Computed values

With PET-OMat-S+D3(BJ) (machine-learned potential), we obtain for Hg3SSe2 (Cmc21) an E_f of -0.16 eV atom⁻¹.